First-principles data

[r²SCAN] TiScO (P4/nmm): cell volume per atom = 13.3 Å³ per atom
[r2SCAN+rVV10] ZrBi7Sb24Se48 (Cm): enthalpy of formation = -0.33 eV per atom
[r2SCAN+rVV10] Sc3SiSe2 (C2/c): crystallographic density D_x = 4.38 g/cm^3, energy relative to the most stable decomposition products = -2 meV/atom, E_coh = 5.38 eV per atom, electronic DOS g(E_F) = 0.31 per eV per atom
[an optimally tuned hybrid (PBE-based)] ZnC4O4N6H10Cl2 (P21/c): tuned short-range exact-exchange admixture = 47.0 %, spread of the Wannier function used for tuning = 1.79 Å²